First-principles data

O₇Pb₃Ti₂ (space group I4/mmm, tetragonal) / HSE06 / calculated minimum vertical gap between the valence and conduction bands 3.10 eV / calculated SOC-corrected band gap 2.62 eV / calculated minimum direct band gap with spin-orbit coupling 2.81 eV
AsBa₄ClTe₂ (space group P2/m, monoclinic) / HSE06 / calculated minimum vertical gap between the valence and conduction bands 1.24 eV / calculated SOC-corrected band gap 1.09 eV / calculated minimum direct band gap with spin-orbit coupling 1.09 eV
AlBaF₇Zn (space group P2₁/c, monoclinic) / r2SCAN / calculated minimum vertical gap between the valence and conduction bands 6.51 eV
manganous sulfide (space group Amm2, orthorhombic) / HSE06 / calculated minimum vertical gap between the valence and conduction bands 2.49 eV
C24H16Cl2Cu2N2O2 (space group P-1) / r2SCAN+rVV10 / calculated minimum vertical gap between the valence and conduction bands 1.20 eV
CoCuS₄Si (space group Imma, orthorhombic) / r2SCAN / calculated minimum vertical gap between the valence and conduction bands 1.03 eV
Na2PbP2O7 (space group P-1) / HSE06 / calculated minimum vertical gap between the valence and conduction bands 5.62 eV / calculated SOC-corrected band gap 5.30 eV / calculated minimum direct band gap with spin-orbit coupling 5.30 eV
Hf₂KN₃ (space group Cmcm, orthorhombic) / HSE06 / calculated minimum vertical gap between the valence and conduction bands 1.74 eV / calculated SOC-corrected band gap 1.71 eV / calculated minimum direct band gap with spin-orbit coupling 1.71 eV
F₆Hg₃Se₂U (space group C2/m, monoclinic) / r2SCAN+rVV10 / calculated minimum vertical gap between the valence and conduction bands 0.38 eV / calculated SOC-corrected band gap 0.20 eV
LiNaO₂Pd (space group Imm2, orthorhombic) / r2SCAN / calculated minimum vertical gap between the valence and conduction bands 2.25 eV
AlCuF₆Na (space group C2/c, monoclinic) / r2SCAN+U / calculated minimum vertical gap between the valence and conduction bands 2.84 eV
ClGdO₄Se (space group C2/m, monoclinic) / HSE06 / calculated minimum vertical gap between the valence and conduction bands 4.62 eV
CsAgCu2Se2 (space group C2/m) / HSE06 / calculated minimum vertical gap between the valence and conduction bands 2.68 eV / calculated SOC-corrected band gap 2.56 eV
H₆Na₂Pd (space group Fm-3m, cubic) / HSE06 / calculated minimum vertical gap between the valence and conduction bands 4.70 eV / calculated SOC-corrected band gap 3.84 eV
V3Cl8 (space group C2/m) / HSE06 / calculated minimum vertical gap between the valence and conduction bands 1.10 eV
Ba6Bi2SbAs (space group P21/c) / HSE06 / calculated minimum vertical gap between the valence and conduction bands 1.13 eV / calculated SOC-corrected band gap 0.88 eV / calculated minimum direct band gap with spin-orbit coupling 0.88 eV
RuIBr2 (space group Amm2) / HSE06 / calculated minimum vertical gap between the valence and conduction bands 0.65 eV / calculated SOC-corrected band gap 0.77 eV / calculated minimum direct band gap with spin-orbit coupling 0.80 eV
C₉H₁₄ClN₃O₃ (space group P2₁, monoclinic) / HSE06 / calculated minimum vertical gap between the valence and conduction bands 4.55 eV / calculated SOC-corrected band gap 4.54 eV
CrO₈RbW₂ (space group P-3m1, trigonal) / HSE06 / calculated minimum vertical gap between the valence and conduction bands 4.82 eV / calculated SOC-corrected band gap 4.63 eV
Fr2LiAl3F12 (space group R-3m) / HSE06 / calculated minimum vertical gap between the valence and conduction bands 9.27 eV / calculated SOC-corrected band gap 8.95 eV / calculated minimum direct band gap with spin-orbit coupling 8.95 eV
CuInSiTe₄ (space group I-4, tetragonal) / HSE06 / calculated minimum vertical gap between the valence and conduction bands 1.90 eV / calculated SOC-corrected band gap 1.49 eV / calculated minimum direct band gap with spin-orbit coupling 1.61 eV
Cl₆K₂Pa (space group C2/m, monoclinic) / HSE06 / calculated minimum vertical gap between the valence and conduction bands 3.41 eV
Sr2NiSbO6 (space group C2/m) / HSE06 / calculated minimum vertical gap between the valence and conduction bands 1.50 eV
AgO₅VZr (space group C2/c, monoclinic) / HSE06 / calculated minimum vertical gap between the valence and conduction bands 3.56 eV / calculated SOC-corrected band gap 3.42 eV